Simulation summary

According to HSE06, C on Si's site near the interface of SiO2 on Si0.75Ge0.25(001) strained to Si (Si₀.₇₅Ge₀.₂₅ side of interface 1, d = 3.5 Å) (remark: one site in one model; shallow levels aren't counted) has an equilibrium defect charge state across the full band gap of Si₀.₇₅Ge₀.₂₅ of 0.00 e.